Calculated properties

With r²SCAN, we obtain for Fe$_{2}$NiB [No. 62] a site magnetic moment (max.) of 2.51 μ_B, a magnetic polarization J of 1.55 T, an unsigned degree of spin polarisation at E$_{F}$ of 36 % and a ferromagnetic stabilization energy relative to the lowest competing magnetic order of 109 meV per magnetic atom.

Calculations on CaLaCuFeO$_{6}$ [No. 7] with r²SCAN yield a site magnetic moment (max.) of 2.73 μ_B, a magnetic polarization J of 0.21 T, an unsigned degree of spin polarisation at E$_{F}$ of 100 % and a ferromagnetic stabilization energy relative to the lowest competing magnetic order of -41 meV per magnetic atom.